| Formula | Case | Theory | Remark | ¹⁷O C_Q [MHz] |
|---|---|---|---|---|
| InGaZnO$_4$ quenched into the amorphous state at 270 K ps⁻¹ | O atom (bonded to 3 In and 1 Ga at 2.14 to 2.22 Å), non-defective cell, melt-quench realization 5 | LAK on r²SCAN geometries | such values missed their lab check; a learned potential made the glass; the sign means little, as η is near 1 | 1.21 |